[PET-OMat-S (machine-learned potential)] monoclinic Ag2As2S3Te2Se [Cm] (remark: doubtful: the cell and its end members may not have kept one structure): alloy formation enthalpy from the Cm parent compounds Ag2As2S3Te3 and Ag2As2S3Se3 = 5.784 meV atom⁻¹
[PBE+D3(BJ)] trigonal ordered Bi2Se0.5S0.5 [P-3m1], neutral missing sulfur atom (v_S), 36-atom simulation cell: average outward displacement of the defect's nearest neighbors = -0.004 Å, largest atomic shift in the host crystal = 0.206 Å
[PBEsol] orthorhombic AlSc2N3 [Cmc21], (100) surface, 16.0 Å slab: ionization potential = 2.73 eV
[PBE] TaNbC [C2/m], neutral Nb vacancy, under +1.5% of biaxial strain in the (11-20) plane, 24-atom cell: theoretical ε(lowest unoccupied) − ε(highest occupied) = 0.000 eV
[PBE+D3(BJ)] NbWMo2Se8 [P3m1], Al substituting for Mo (site 2 of 2), 16.7% Al: electronic density of states near the Fermi level (within about 0.4 eV) = 0.407 states/eV per atom
[PET-MAD-S 1.6+D3(BJ) (machine-learned potential)] monoclinic Si2GeN4 [P21/m]: average volume per atom = 10.9 A^3/atom
[PBEsol] monoclinic Al5ScN6 [C2/m], (010) surface, 13.2 Å slab: conduction band minimum below the vacuum level = 3.79 eV
[r²SCAN] tetragonal Ni2PtCoMo4 [P4/mmm]: magnetic moment per atom = 0.22 μB per atom
[PBEsol] orthorhombic Sn4Pd [Ccce], (110) surface, 8.6 Å slab (remark: doubtful): electronic density of states near the Fermi level (within about 0.2 eV) = 0.465 states/eV per atom
[PBEsol] trigonal In2Al3YN6 [P3m1], oxygen at the nitrogen position (O_N) (site 1 of 6), 1 out of 24: substitution energy = -2.56 eV
[PBE] CdAl2, thin (100)-oriented layer, around 9 Å thick, {110} surface in the parent cubic setting (remark: doubtful): electronic density of states near the Fermi level (within about 0.2 eV) = 0.368 states/eV per atom
[BLYP] LaOs2Si2 [I4/mmm]: electronic density of states near the Fermi level (within about 0.2 eV) = 0.462 states/eV per atom
[r2SCAN+rVV10] trigonal TiZrSe2S2 [P3m1], bromine at the sulfur position (Br_S) (site 3 of 4), 1 out of 12 (remark: doubtful: it includes the strain energy of another functional's geometry): substitution energy = 0.01 eV
[HSE06@PBE] tetragonal Bi2O2Se [I4/mmm]: theoretical band-gap energy = 1.20 eV
[PBEsol] rhombohedral NaH6Al3Se2O14 [R-3m], neutral native selenium interstitial (Se_i), 26-atom simulation cell: theoretical largest eigenvalue gap in the neighborhood of the Fermi level = 2.030 eV, theoretical ε(lowest unoccupied) − ε(highest occupied) = 2.030 eV
[PBE] triclinic ordered Ta0.25Nb0.75P [P1], tungsten at the niobium position (W_Nb) (site 1 of 3), 1 out of 9: theoretical ε(lowest unoccupied) − ε(highest occupied) = 0.000 eV
[PBE] RuIr [Pmmn]: average volume per atom = 14.1 A^3/atom
[LDA] Ta2Si [I4/mcm], (101) surface, 9.8 Å film (remark: doubtful: it includes the strain energy of another functional's geometry): surface energy per unit area = 3.09 J/m2
[PBEsol] hexagonal Ru3ThB2 [P6/mmm], neutral antisite ruthenium on the boron sublattice (Ru_B), 36-atom simulation cell: electronic density of states near the Fermi level (within about 0.4 eV) = 0.642 states/eV per atom
[PBEsol] TiGe2, (010) film, about 11 Å thick, with Si for the outermost Ge: electronic density of states near the Fermi level (within about 0.2 eV) = 0.527 states/eV per atom
[PBE] cubic PtBaGe [P213], (001) surface, 10.3 Å slab: work function Φ = 2.94 eV
[PW91] PtSi, thin (100)-oriented layer, ≈11 Å thick, Si → Ge substitution at the outermost Si sites: work function Φ = 4.79 eV
[r2SCAN+rVV10] antiperovskite InLa3N: electronic density of states near the Fermi level (within about 0.4 eV) = 0.479 states/eV per atom
[PBEsol] orthorhombic NbTi2Hf2C5 [Imm2]: theoretical band-gap energy = 0.00 eV